DFT results

1. pristine (-111) facet of m-HfO2, F atom (in F4Ta; bonded to Ta; one of 2 alike) of reacted TaF5 (split into F4Ta (on Hf and O) and F (on Hf)), adsorption density 0.76 nm⁻²: PBEsol ΔSCF on r2SCAN+rVV10 geometries (remark: not checked against measurements; other products may be lower) core-level F 1s binding-energy shift relative to F bonded to Ta in gaseous TaF5, a mean over 5 such atoms -3.08 eV
2. Ir(111)-(2×2)-O (θ = 1/4, fcc sites), F atom (bonded to Ti; one of 2 alike) of intact adsorbed TiF4, adsorption density 0.98 nm⁻²: r2SCAN ΔSCF on r2SCAN+rVV10 geometries (remark: not checked against measurements; partly dissociated, with a bond stretched by over 18%; a bond of the surface opens) F 1s binding energy shift relative to F bonded to Ti in gas-phase TiF4 (work function of the adsorbate-free surface added) -4.08 eV, F 1s BE shift, initial-state part (adsorbate-free surface WF added, reference: F bonded to Ti in gas-phase TiF4) -1.77 eV, electronic relaxation part of the work-function-corrected fluorine 1s XPS shift vs. F attached to Ti in TiF4 vapour (Φ of the adsorbate-free surface added) -2.31 eV
3. clean (111) surface of aluminum, F atom (bonded to 2 Al of the surface; one of 2 alike) of reacted ClF3 (split into Cl (on Al) and 3 × F (on Al)), adsorption density 0.91 nm⁻²: RPBE ΔSCF on r2SCAN+rVV10 geometries (remark: not checked against measurements; other products may be lower) ΔE_B(F 1s) + Φ(adsorbate-free surface), relative to the average over 3 F bonded to Cl in gaseous ClF3 -3.56 eV
4. bare β-Si3N4(0001), F atom (bonded to Si of the surface; one of 3 alike) of reacted NF3 (split into N (on N) and 3 × F (on Si)), coverage 0.67 per nm²: PBEsol ΔSCF on r2SCAN+rVV10 geometries (remark: not checked against measurements; the surface is metastable, as it has a lower form; other products may be lower) F 1s binding energy shift relative to F bonded to N in gas-phase NF3 -3.27 eV
5. clean Ge(100)-p(2×2) with buckled dimers, F atom (bonded to C; F-C 1.34 Å; one of 2 alike) of intact adsorbed hexafluorobutadiene, adsorption density 0.78 nm⁻²: HSE06 ΔSCF on r2SCAN+rVV10 geometries (remark: not checked against measurements) gas-phase-referenced F 1s CLS (C4F6, F bonded to C, F–C 1.35 Å) -1.82 eV